First-principles data

- LuHSe (No. 194): r²SCAN V/N 15.7 Å^3/atom
- niobium dioxide chloride (No. 11): r2SCAN+rVV10 V/N 15.9 Å^3/atom
- MoMnB2 (Amm2): r²SCAN theoretical E_gap 0.00 eV
- Rb3AuPb4 (Imm2): r2SCAN with spin-orbit coupling energy gap from the r2SCAN meta-GGA with spin-orbit interaction 0.46 eV
- HfTi₂Sb (No. 82), no spin: r²SCAN V/N 19.8 Å^3/atom
- Pt₂ZnAl₂Si (No. 115): GGA-PBEsol ρ(300 K) 14.2 micro-ohm cm
- NaLi₃I₄ (No. 31): r2SCAN, of the electrons alone, at long wavelengths n_max − n_min 0.011, refractive index n 1.708
- titanium diphosphide (No. 12): r²SCAN crystallographic density Dx 3.92 g/cm^3, signed distance to the hull of all other phases (positive above) 179 meV per atom, cohesive energy (E_coh) 4.52 eV atom⁻¹, D(EF) 0.48 per eV per atom; vs measured: TiP2 (phase not stated): density 4.272 g/cm³ (X-ray)
- MgGa₂ (No. 194): phonons alone in PBEsol, at 300 K electron MFP at 300 K 8.6 nm
- 2H-lead(II) iodide: vdW-DF3-opt2 net magnetic moment μ 0.00 μ_B/atom
- TlCuBe₂Te₄ (No. 121): r²SCAN crystallographic density Dx 6.16 g/cm^3, signed distance to the hull of all other phases (positive above) 59 meV per atom, cohesive energy (E_coh) 3.10 eV atom⁻¹
- TlIr₂O₄ (No. 10): r²SCAN −ε′/ε″ (633 nm) 0.00, R at 633 nm 16 %, luminous transmittance in daylight (10 nm film) 76 %
- scheelite-type strontium tungstate: r²SCAN net magnetic moment μ 0.00 μ_B/atom
- Cs₂Cu₂TiSe₄ (No. 132): HSE theoretical direct band gap 2.68 eV
- LiIn₂P₂ (No. 166): r2SCAN+rVV10 formation energy from the elements -0.44 eV atom⁻¹
- InTiTaO₆ (No. 33): evGW0 from r2SCAN smallest direct gap from eigenvalue self-consistent GW0 5.86 eV
- iridium(III) bromide (No. 148): r2SCAN+rVV10 (remark: without LO-TO splitting) highest Γ-point phonon frequency 224 cm^-1
- Se₂S (No. 156): r²SCAN m*_DOS,e 0.14 mₑ, smallest principal value of the conduction-band effective mass tensor 0.11 mₑ, largest principal value of the conduction-band effective mass tensor 0.28 mₑ, interband spacing to the next-higher band at the electron band edge 0.57 eV, hole DOS mass 1.84 mₑ, hole effective mass in the lightest direction 0.35 mₑ
- W(PO₄)N (No. 99): r²SCAN V/N 12.1 Å^3/atom
- TlBi(IO₃)₄ (No. 9): r2SCAN+rVV10 (remark: without LO-TO splitting) highest Γ-point phonon frequency 808 cm^-1
- NaAcS₂ (No. 166): r2SCAN+rVV10 formation energy from the elements -2.10 eV atom⁻¹
- Pr3Al5O12 (Ia-3d): r²SCAN (remark: 4f moments left out) net magnetic moment μ 0.00 μ_B/atom
- LaSeBr (No. 62), temperature: 300: Boltzmann equation in r2SCAN+rVV10 lattice thermal conductivity (κxx + κyy + κzz)/3 at 300 K (r2SCAN, BTE) 0.70 W m-1 K-1
- Na₃As₇ (No. 160): G₀W₀@r2SCAN (with r2SCAN's spin-orbit coupling added) theoretical Eg^dir (G0W0+SOC) 0.96 eV, theoretical G0W0+SOC direct–fundamental gap difference 0.00 eV
- GaSn₂I₅ (No. 140): r2SCAN+rVV10 formation energy from the elements -0.43 eV atom⁻¹
- Li2O2 (P-1): r2SCAN, of the electrons alone, at long wavelengths refractive index n 1.653, n_max − n_min 0.302
- scandium trihydride (No. 167): r²SCAN net magnetic moment μ 0.00 μ_B/atom
- ThBeSi (No. 194): linear response in PBEsol electron-phonon coupling constant λ 0.10
- KBC₇ (No. 187): r²SCAN net magnetic moment μ 0.00 μ_B/atom
- gamma-CuBr (F-43m): r2SCAN+rVV10 theoretical direct band gap 0.88 eV; vs measured: band gap 2.94 eV (cubic, 293 K)
- Cs2TiOF4 (P4/nmm): HSE theoretical E_gap 6.06 eV
- CsTaTe₃ (No. 194): HSE theoretical E_gap 0.00 eV